OFR2 gives D022 ZrAl3 (I4/mmm) an electronic DOS in a window of about ±0.2 eV centered on the Fermi energy of 0.340 states/eV per atom and a Fermi velocity averaged over the Fermi surface of 6.004 10⁵ m/s.

TPSS predicts that trigonal YCu2P2 (P-3m1, no. 164) has an electronic DOS in a window of about ±0.2 eV centered on the Fermi energy of 0.476 states/eV per atom.

DFT-r2SCAN predicts that hexagonal VTiGe (P-62m, no. 189) has an electronic DOS in a window of about ±0.2 eV centered on the Fermi energy of 0.740 states/eV per atom.

vdW-DF-cx gives orthorhombic Ta4Nb4MnFe (Cmmm, no. 65) (uniaxially strained by +0.8% along [010]) an electronic DOS in a window of about ±0.2 eV centered on the Fermi energy of 0.779 states/eV per atom.

r2SCAN-L predicts that CrB (Cmcm) (+2.25% shear strain between [001] and [010]) has an electronic DOS in a window of about ±0.2 eV centered on the Fermi energy of 0.671 states/eV per atom, a Fermi velocity averaged over the Fermi surface of 3.293 10⁵ m/s, a strain energy Es of 2.866 meV per atom and a tangential stress of 4.986 GPa.

r2SCAN+rVV10 predicts that monoclinic Y2CoAl3 (Cm, no. 8) has an electronic DOS in a window of about ±0.2 eV centered on the Fermi energy of 0.747 states/eV per atom.

DFT-r2SCAN predicts that tetragonal VMnGa (I4mm, no. 107) (uniaxially strained by -0.75% along [001]) has an electronic DOS in a window of about ±0.2 eV centered on the Fermi energy of 0.963 states/eV per atom, a Fermi velocity averaged over the Fermi surface of 2.382 10⁵ m/s, a strain energy Es of 0.438 meV per atom and a uniaxial stress σ (positive in tension) of -1.470 GPa.

DFT-r2SCAN predicts that trigonal AgCu3Pt2 (P3m1, no. 156) has an electronic DOS in a window of about ±0.2 eV centered on the Fermi energy of 0.343 states/eV per atom, a free-carrier plasma energy averaged over all directions of 7.055 eV, a free-carrier plasma energy in the ab plane of 7.696 eV, a c-axis unscreened plasma energy of 5.556 eV, a ρ0λ averaged over transport directions of 8.728 10⁻¹⁶ Ω m² and a product of resistivity and electron mean free path in the ab plane of 7.247 10⁻¹⁶ Ω m².